## initially bare monoclinic HfO2(-111), after replacing 10.7 O per nm² by S, 1.31 nm² cell
RPBE//r2SCAN+rVV10 results
remark: a rebuilt layer, which a real surface needn't reach
modification-induced vacuum level shift, measured against the potential deep inside the slab: 1.18 eV

## Ge(100)-(2×1), with one H on each dimer atom, reaction Ge-H* + Hf(NMe2)4 → Ge-Hf(NMe2)3* + HNMe2 (ligand exchange on a hydrogen-ended surface), 1.28 nm² cell
RPBE//r2SCAN+rVV10 results
remark: not checked against measurements
precursor-state adsorption energy before reaction (negative = bound): 0.53 eV
E(separated products) − E(separated reactants): 0.33 eV
E(adsorbed products) − E(separated reactants), before desorption: 0.76 eV
desorption energy of the gaseous product: -0.42 eV